Simulation summary

Compound  Space group  Theory  Result
trigonal NbRb2F6  #164  DFT (r2SCAN)  magnetic moment 0.00 Bohr magnetons per atom
hexagonal Be2Os  #189  DFT (r2SCAN)  density ρ 12.02 g/cm3; cohesive energy E_c 5.57 eV atom⁻¹; total density of states (TDOS) at E_F 0.043 per eV per atom
hexagonal NiCrAs  #189  DFT (r2SCAN)  shear elastic modulus 68 GPa; Young modulus 175 GPa
cubic Ca3PN  #221  DFT (r2SCAN)  E_f -1.22 eV atom⁻¹